First-principles data

With r²SCAN, we obtain for I_S (site 3 of 3) in Rb2Ag4S3 (rubidium silver sulfide) (space group No. 12) (substitution level 1/12) a ΔE_sub of 0.55 eV.
With r²SCAN, we obtain for Al substituting for Ge in SrCd2Ge2 (space group I4/mmm) (1 in 10) a ΔE_sub of -0.09 eV.
Calculations on Br_Cl in SrH4O2Cl2 (space group No. 15) (substitution level 1/8) with HSE06+D3(BJ) (remark: doubtful: it includes the strain energy of another functional's geometry) yield a ΔE_sub of 0.36 eV.
With r²SCAN, we obtain for Pb_In (site 2 of 3) in In3Al3P5As (space group No. 1) (substitution level 1/6) a ΔE_sub of 1.69 eV.
With optPBE-vdW, we obtain for Pb_Bi in A15 Nb3Bi (substitution level 1/8) a ΔE_sub of 0.27 eV.
Calculations on C_N in Mo3N2 (molybdenum nitride) (space group No. 166) (substitution level 1/14) with PBEsol yield a ΔE_sub of 0.99 eV.
With BLYP, we obtain for B_C (next to 1 Al and 3 W) in WAlC2 (tungsten aluminum carbide) (space group No. 156) (substitution level 1/18) (remark: doubtful: it includes the strain energy of another functional's geometry) a ΔE_sub of 0.50 eV.
Calculations on Cl substituting for S in UOS (space group P4/nmm) (1 in 8) with PET-OMat-S (machine-learned potential) yield a ΔE_sub of -0.35 eV.
With PBEsol, we obtain for Cu_Pd in Fe3PtPdNi3 intermetallic (space group No. 99) (substitution level 1/4) a ΔE_sub of 0.32 eV.
Calculations on Sn_Al in Ni5Al intermetallic (space group No. 65) (substitution level 1/6) with PET-OMat-S (machine-learned potential) yield a ΔE_sub of 1.33 eV.
With rVV10, we obtain for Bi substituting for Se (site 2 of 4) in TiMo3Se4Te4 (space group P3m1) (1 in 12) a ΔE_sub of 1.57 eV.
Calculations on Al_Si (site 4 of 5) in SnSi9 (tin silicide) (space group No. 8) (substitution level 1/45) with r2SCAN+rVV10 (remark: doubtful) yield a ΔE_sub of 0.62 eV.
With r²SCAN, we obtain for Mg_Sc (next to 2 As, 3 P and 1 Sb) in Sc6P3As2Sb (space group No. 2) (substitution level 1/18) a ΔE_sub of 2.43 eV.
Calculations on Si_C in Ti3CN2 (space group No. 11) (substitution level 1/4) with r2SCAN+D3(BJ)-ATM+SOC yield a ΔE_sub of 4.79 eV.
Calculations on Pb_Ni in PdNiGe (palladium nickel germanide) (space group No. 129) (substitution level 1/8) with OFR2 (remark: doubtful: it includes the strain energy of another functional's geometry) yield a ΔE_sub of 4.36 eV.
Calculations on Ru substituting for Fe in Fe2CoPt3Ni2 (space group Pmmm) (1 in 8) with PET-OMat-S (machine-learned potential) yield a ΔE_sub of 1.09 eV.
Calculations on Zr_Ca in SrCa3Rh intermetallic (space group No. 166) (substitution level 1/21) with rev-vdW-DF2 (remark: doubtful: it includes the strain energy of another functional's geometry) yield a ΔE_sub of 0.16 eV.
With OFR2, we obtain for Ge_Cu in Cu (space group No. 225) (substitution level 1/27) (remark: doubtful: it includes the strain energy of another functional's geometry) a ΔE_sub of 0.09 eV.
Calculations on Ca substituting for Sr (12-fold site) in Sr9In3O2 (space group P-3m1) (1 in 18) with rev-vdW-DF2 (remark: doubtful: it includes the strain energy of another functional's geometry) yield a ΔE_sub of -0.13 eV.
With PBEsol, we obtain for As_Mo (site 2 of 2) in Zn3Mo2O9 (zinc molybdenum oxide) (space group No. 11) (substitution level 1/4) a ΔE_sub of 4.49 eV.
Calculations on a vanadium dopant on a niobium site (site 1 of 2) in NbC (niobium carbide) (space group No. 194) (substitution level 1/24) with r2SCAN+SOC yield a ΔE_sub of 0.75 eV.
With PBEsol, we obtain for Nb_Ta in Sr3Ta2O7 (strontium tantalum oxide) (space group No. 139) (substitution level 1/4) a ΔE_sub of 0.05 eV.
With HSE06, we obtain for Te_Se (site 1 of 2) in Y8C3NSe4 (space group No. 166) (substitution level 1/8) a ΔE_sub of 1.52 eV.
Calculations on Au_Cu (site 4 of 4) in Mo3Cu4Al4 intermetallic (space group No. 8) (substitution level 1/12) with optB88-vdW (remark: doubtful: it includes the strain energy of another functional's geometry) yield a ΔE_sub of 0.06 eV.